Simulation summary

Formula, System, Functional, Remark, Result
clean (10-10) facet of AlN, "etch step *AlCl2 + HCl(g) → *AlCl2-Cl + H (on 1 N) (HCl splitting its H-Cl bond; once the site has reacted with 2 HCl), 0.93 nm² surface cell", r2SCAN+rVV10, the reference surface relaxed to a lower form; the saddle covers only a later part of the step; the site starts with other ligands than the equation's; charges from the smooth valence density, total Bader charge of the atoms that came from the gas (at the transition state) -0.41 e
"monolayer MoS2, with one top S in 16 missing", "etch step SOCl2(g) → Cl (on 3 Mo) + SOCl (near the surface, with no covalent bond to it) (SOCl2 breaking its S-Cl bond), 1.40 nm² surface cell", r2SCAN+rVV10, charges from the smooth valence density, total Bader charge of the atoms that came from the gas (at the transition state) -0.29 e
α-cristobalite SiO2(101) surface with 4.9 single silanols/nm², "etch step (*O)3SiF + CHF3(g) → (*O)2SiF2 + *OCHF2 (CHF3 breaking the Si-O back bond), 1.63 nm² surface cell", r2SCAN+rVV10, charges from the smooth valence density, total Bader charge of the atoms that came from the gas (at the transition state) -0.07 e; total Bader charge of the atoms that came from the gas (with the products adsorbed) -0.26 e
(0001) surface of β-Si3N4 terminated by NH2 (6.0 nm⁻²) and NH (6.0 nm⁻²), "etch step (*N)2(*NH)ZrF + HF(g) → (*N)2ZrF2···*NH2 (HF adding across the Zr-N back bond (to *NH); Zr in place of the reacting Si atom; the site also has a dative bond to *NH), 1.50 nm² surface cell", r2SCAN+rVV10, charges from the smooth valence density, total Bader charge of the atoms that came from the gas (at the transition state) -0.04 e; total Bader charge of the atoms that came from the gas (with the products adsorbed) -0.27 e
"fluorinated α-Al2O3(0001), with 15.3 bridging F per nm²", "etch step *AlF3 + HF(g) → *AlF3-F + H (on 1 O) (HF splitting its H-F bond), 1.37 nm² surface cell", r2SCAN+rVV10, charges from the smooth valence density, total Bader charge of the atoms that came from the gas (at the transition state) -0.13 e
"hydroxylated monoclinic ZrO2(-111), with 4.5 bridging OH per nm²", "etch step HCl(g) → Cl (on 1 Zr) + H (on 1 O) (HCl splitting its H-Cl bond, starting over Zr and O), 1.33 nm² cell", r2SCAN+rVV10, charges from the smooth valence density, total Bader charge of the atoms that came from the gas (with the products adsorbed) -0.11 e
rutile-structured SnO2 (110) surface without adsorbates, "etch step CH3F(g) → CH3 (on 1 O) + F (on 1 Sn) (CH3F breaking its C-F bond), 1.29 nm² surface cell", r2SCAN+rVV10, sensitive to the slab's thickness; charges from the smooth valence density, total Bader charge of the atoms that came from the gas (at the transition state) -0.05 e; total Bader charge of the atoms that came from the gas (with the products adsorbed) -0.11 e
clean (100) facet of MgO, "etch step CH3Cl(g) → CH3 (on 1 O) + Cl (on 1 Mg) (CH3Cl breaking its C-Cl bond), 1.41 nm² surface cell", r2SCAN+rVV10, charges from the smooth valence density, total Bader charge of the atoms that came from the gas (at the transition state) -0.39 e; total Bader charge of the atoms that came from the gas (with the products adsorbed) -0.40 e
bare anatase TiO2(101), "etch step CH2F2(g) → CH2F (on 1 O and 1 Ti) + F (on 1 Ti) (CH2F2 breaking its C-F bond), 1.16 nm² cell", r2SCAN+rVV10, charges from the smooth valence density, total Bader charge of the atoms that came from the gas (at the transition state) -0.01 e; total Bader charge of the atoms that came from the gas (with the products adsorbed) -0.02 e
bare amorphous InGaZnO4, "etch step Br2(g) → Br (on 1 In and 1 Zn) + Br (on 1 O) (Br2 breaking its Br-Br bond), 1.16 nm² cell", r2SCAN+rVV10, one patch of a glass that a learned potential made; charges from the smooth valence density, total Bader charge of the atoms that came from the gas (with the products adsorbed) -0.24 e
clean wurtzite ZnO(10-10) surface, "etch step CHF3(g) → CHF2 (on 1 O) + F (on 2 Zn) (CHF3 breaking its C-F bond), 1.34 nm² surface cell", r2SCAN+rVV10, charges from the smooth valence density, total Bader charge of the atoms that came from the gas (at the transition state) -0.14 e; total Bader charge of the atoms that came from the gas (with the products adsorbed) -0.21 e
bare bixbyite Y2O3(111), "etch step Cl2(g) → Cl (on 1 O) + Cl (on 3 Y) (Cl2 breaking its Cl-Cl bond), 1.94 nm² cell", r2SCAN+rVV10, charges from the smooth valence density, total Bader charge of the atoms that came from the gas (with the products adsorbed) -0.72 e
monolayer h-BN, "reaction HfCl4 → HfCl3* + Cl* (dissociative adsorption), 1.35 nm² supercell", r2SCAN+rVV10, charges from the smooth valence density, total Bader charge of the atoms that came from the gas (with the products adsorbed) -0.07 e
clean (110) surface of GaP, "reaction Al(CH3)3(g) → Al(CH3)2* + CH3* (dissociative adsorption; Al(CH3)2 goes to the P atom and CH3 to the Ga atom) at two bonded surface atoms (bare Ga and bare P), 1.25 nm² supercell", r2SCAN+rVV10, charges from the smooth valence density, total Bader charge of the atoms that came from the gas (at the transition state) 0.32 e; total Bader charge of the atoms that came from the gas (with the products adsorbed) 0.35 e
clean (10-10) facet of GaN, "etch step *NH + HBr(g) → Br (on 1 Ga) + *NH-H (HBr splitting its H-Br bond; once the site has reacted with 1 HBr), 0.99 nm² surface cell", r2SCAN+rVV10, charges from the smooth valence density, total Bader charge of the atoms that came from the gas (at the transition state) -0.02 e; total Bader charge of the atoms that came from the gas (with the products adsorbed) -0.09 e